| compound | system | theory | remark | result |
|---|---|---|---|---|
| a free-standing (001) film of 4 cation layers cut from polar orthorhombic (Pca21) Hf0.5Zr0.5O2 | polar axis c, Hf and Zr in alternate planes, in-plane lattice relaxed, with areas as cut, bare, faces named by its polarization as cut | r2SCAN+rVV10 | not checked against measurements; the film left that phase as it relaxed, and what it became depends on the search | mean bond length in cation plane 1 from the P+ surface 2.066 Å; mean bond length in cation plane 2 from the P+ surface 2.109 Å; mean bond length in cation plane 3 from the P+ surface 2.109 Å; mean bond length in cation plane 4 from the P+ surface 2.066 Å |
| free-standing (-101) slab of monoclinic (P21/c) ZrO<sub>2</sub> with 10 cation layers | clean surface | r2SCAN+rVV10 | not checked against measurements | average bond distance in metal layer 1 counting inward from the surface (mean of top and bottom) 2.044 Å; average bond distance in metal layer 2 counting inward from the surface (mean of top and bottom) 2.140 Å; average bond distance in metal layer 3 counting inward from the surface (mean of top and bottom) 2.162 Å; average bond distance in metal layer 4 counting inward from the surface (mean of top and bottom) 2.142 Å; average bond distance in metal layer 5 counting inward from the surface (mean of top and bottom) 2.143 Å |
| free-standing (010) slab of monoclinic (P21/c) HfO<sub>2</sub> with 4 cation layers | clean surface | r2SCAN+rVV10 | not checked against measurements; it may have no barrier to the lower form; only metastable | average bond distance in metal layer 1 counting inward from the surface (mean of top and bottom) 2.043 Å; average bond distance in metal layer 2 counting inward from the surface (mean of top and bottom) 2.111 Å |